formula  system  theory  remark  result
a-InGaZnO4 at a low density of 5.53 g/cm³  Ga atom (bonded to 5 O at 1.91 to 1.99 Å), quenched sample no. 2, free of defects  r²SCAN  such values missed their lab check; a learned potential made the glass  ⁷¹Ga quadrupolar coupling constant C_Q 15.7 MHz; electric field gradient asymmetry parameter 0.46
amorphous InGaZnO_x (In/Ga/Zn molar ratio 4/2/3)  Ga atom (bonded to 5 O at 1.83 to 2.08 Å), quenched sample no. 6, free of defects  r²SCAN  such values missed their lab check; a learned potential made the glass  ⁷¹Ga quadrupolar coupling constant C_Q -13.4 MHz; electric field gradient asymmetry parameter 0.53
amorphous InGaZnO_x (In/Ga/Zn molar ratio 2/1/1)  Ga atom (bonded to 4 O; 3.46 Å from the defect) at interstitial H (charge -1; as H on metal; nearest metals Zn at 1.5 Å, Ga at 2.1 Å, In at 2.6 Å, In at 3.2 Å and Ga at 3.5 Å)  LAK on r²SCAN geometries  such values missed their lab check; a learned potential made the glass; usually not the lowest form at this charge  ⁷¹Ga quadrupolar coupling constant C_Q 34.4 MHz
amorphous In-Ga oxide (In:Ga = 3:1)  Ga atom (bonded to 6 O; to 5 O without the defect; 3.95 Å from the defect) at an O vacancy holding one H (charge -1; as H on metal; the missing O was bonded to 3 In and 1 Ga; nearest metals Ga at 1.3 Å, In at 1.7 Å, In at 2.6 Å, In at 2.6 Å and In at 3.7 Å)  r²SCAN  such values missed their lab check; a learned potential made the glass; metals trap two of the electrons, and in HSE06 such forms are almost never as stable as charge +1  ⁷¹Ga quadrupolar coupling constant C_Q -4.5 MHz; electric field gradient asymmetry parameter 0.36
amorphous InGaZnO_x (In/Ga/Zn molar ratio 3/2/1)  Ga atom (bonded to 4 O at 1.83 to 1.86 Å), quenched sample no. 2, free of defects  HSE06 on r²SCAN geometries  such values missed their lab check; a learned potential made the glass; the sign means little, as η is near 1  ⁷¹Ga quadrupolar coupling constant C_Q -11.3 MHz
non-crystalline Ga-Zn oxide of metal composition Ga:Zn = 5:1  Ga atom (bonded to 5 O; 3.20 Å from the defect) at interstitial H (charge -1; as H on metal; nearest metals Zn at 1.7 Å, Ga at 1.7 Å, Zn at 3.1 Å, Ga at 3.2 Å and Zn at 3.2 Å)  HSE06 on r²SCAN geometries  such values missed their lab check; a learned potential made the glass; usually not the lowest form at this charge; includes a lasting rearrangement of the glass  ⁷¹Ga quadrupolar coupling constant C_Q 14.0 MHz
non-crystalline In-Ga oxide of metal composition In:Ga = 1:2  Ga atom (bonded to 4 O; 3.30 Å from the defect) (the higher in coupling of 2 such) at an O vacancy (charge +2; the missing O was bonded to 4 Ga; nearest metals Ga at 2.1 Å, Ga at 2.1 Å, Ga at 2.1 Å, Ga at 2.2 Å and Ga at 3.3 Å)  LAK on r²SCAN geometries  such values missed their lab check; a learned potential made the glass; the sign means little, as η is near 1  ⁷¹Ga quadrupolar coupling constant C_Q 8.2 MHz
Ga2O3 with an amorphous structure  Ga atom (bonded to 4 O and 2 H; to 5 O without the defect; 1.65 Å from the defect) at an O vacancy holding two H (charge 0; as two H on metals; the missing O was bonded to 3 Ga; nearest metals Ga at 1.7 Å, Ga at 1.9 Å, Ga at 2.1 Å, Ga at 2.9 Å and Ga at 3.2 Å)  r²SCAN  such values missed their lab check; a learned potential made the glass  ⁷¹Ga quadrupolar coupling constant C_Q 17.0 MHz; electric field gradient asymmetry parameter 0.81
amorphous In-Ga-Zn oxide (In:Ga:Zn = 1:3:6)  Ga atom (with a share of the trapped electrons; neighbours O at 1.86, 1.91 and 1.95 Å; nearest metal In at 2.60 Å; 2.54 Å from the defect) at an O vacancy holding one H (charge -1; as H on metal; the missing O was bonded to 2 In, 1 Ga and 1 Zn; nearest metals In at 2.0 Å, Zn at 2.0 Å, Ga at 2.5 Å, In at 2.6 Å and Zn at 3.1 Å)  LAK on r²SCAN geometries  such values missed their lab check; a learned potential made the glass; the structure isn't a minimum in HSE06; metals trap two of the electrons, and in HSE06 such forms are almost never as stable as charge +1; includes a lasting rearrangement of the glass; the sign means little, as η is near 1  ⁷¹Ga quadrupolar coupling constant C_Q -22.4 MHz; electric field gradient asymmetry parameter 0.90
amorphous InGaZnO_x (In/Ga/Zn molar ratio 1/1/2)  Ga atom (bonded to 4 O at 1.78 to 1.95 Å), quenched sample no. 6, free of defects  HSE06 on r²SCAN geometries  such values missed their lab check; a learned potential made the glass  ⁷¹Ga quadrupolar coupling constant C_Q 25.4 MHz
amorphous InGaZnO_x (In/Ga/Zn molar ratio 2/2/1)  Ga atom (bonded to 4 O at 1.80 to 1.89 Å), quenched sample no. 7, free of defects  r²SCAN  such values missed their lab check; a learned potential made the glass  ⁷¹Ga quadrupolar coupling constant C_Q -14.6 MHz; electric field gradient asymmetry parameter 0.18
amorphous InGaZnO_x (In/Ga/Zn molar ratio 1/3/2)  Ga atom (bonded to 4 O; 3.96 Å from the defect) at an O vacancy holding one H (charge -1; as H on metal; the missing O was bonded to 1 In, 1 Ga and 1 Zn; nearest metals Zn at 1.8 Å, In at 2.3 Å, Ga at 2.8 Å, Zn at 3.2 Å and Ga at 3.5 Å)  r²SCAN  such values missed their lab check; a learned potential made the glass; metals trap two of the electrons, and in HSE06 such forms are almost never as stable as charge +1; includes a lasting rearrangement of the glass  ⁷¹Ga quadrupolar coupling constant C_Q -28.2 MHz; electric field gradient asymmetry parameter 0.12
non-crystalline In-Ga oxide of metal composition In:Ga = 1:5  Ga atom (bonded to 4 O at 1.81 to 1.87 Å), quenched sample no. 1, free of defects  LAK on r²SCAN geometries  such values missed their lab check; a learned potential made the glass  ⁷¹Ga quadrupolar coupling constant C_Q -14.8 MHz
amorphous InGaZnO_x (In/Ga/Zn molar ratio 3/1/1)  Ga atom (bonded to 5 O; to 4 O without the defect; 3.01 Å from the defect) at an O vacancy holding two H (charge +2; as one H on metal and a hydroxyl; the missing O was bonded to 3 In and 1 Ga; nearest metals Ga at 1.7 Å, In at 2.3 Å, In at 2.6 Å, In at 2.9 Å and In at 3.3 Å)  LAK on r²SCAN geometries  such values missed their lab check; a learned potential made the glass; the sign means little, as η is near 1  ⁷¹Ga quadrupolar coupling constant C_Q -16.1 MHz
amorphous In-Ga-Zn oxide (In:Ga:Zn = 1:2:1)  Ga atom (bonded to 5 O; 3.87 Å from the defect) at an O vacancy holding one H (charge +1; as H on metal; the missing O was bonded to 1 In and 2 Ga; nearest metals Ga at 1.9 Å, In at 2.0 Å, Ga at 2.9 Å, In at 3.1 Å and Zn at 3.3 Å)  LAK on r²SCAN geometries  such values missed their lab check; a learned potential made the glass; includes a lasting rearrangement of the glass  ⁷¹Ga quadrupolar coupling constant C_Q 23.5 MHz
non-crystalline In-Ga oxide of metal composition In:Ga = 1:1  Ga atom (bonded to 4 O; 3.56 Å from the defect) at interstitial H (charge -1; as a hydroxyl; nearest metals Ga at 2.5 Å, In at 2.7 Å, Ga at 2.8 Å, In at 3.1 Å and Ga at 3.3 Å)  HSE06 on r²SCAN geometries  such values missed their lab check; a learned potential made the glass; it may ionize in a larger cell; metals trap two of the electrons, and in HSE06 such forms are almost never as stable as charge +1; includes a lasting rearrangement of the glass; the sign means little, as η is near 1  ⁷¹Ga quadrupolar coupling constant C_Q 7.2 MHz
amorphous Ga-Zn oxide (Ga:Zn = 1:1)  Ga atom (bonded to 4 O at 1.79 to 1.92 Å), defect-free, quenched sample 1  LAK on r²SCAN geometries  such values missed their lab check; a learned potential made the glass  ⁷¹Ga quadrupolar coupling constant C_Q 23.8 MHz
amorphous In-Ga-Zn oxide (In:Ga:Zn = 1:1:4)  Ga atom (bonded to 4 O; 3.42 Å from the defect) at an O vacancy (charge +2; the missing O was bonded to 1 In and 3 Zn; nearest metals Zn at 2.4 Å, Zn at 2.4 Å, Zn at 2.4 Å, In at 2.6 Å and Zn at 3.1 Å)  LAK on r²SCAN geometries  such values missed their lab check; a learned potential made the glass; includes a lasting rearrangement of the glass  ⁷¹Ga quadrupolar coupling constant C_Q 15.7 MHz
amorphous InGaZnO_x (In/Ga/Zn molar ratio 1/4/1)  Ga atom (bonded to 5 O; to 4 O without the defect; 3.17 Å from the defect) at an O vacancy holding two H (charge +2; as one H on metal and a hydroxyl; the missing O was bonded to 1 In and 2 Ga; nearest metals Ga at 1.6 Å, Ga at 2.0 Å, In at 2.6 Å, Ga at 3.2 Å and Ga at 3.3 Å)  LAK on r²SCAN geometries  such values missed their lab check; a learned potential made the glass  ⁷¹Ga quadrupolar coupling constant C_Q -20.5 MHz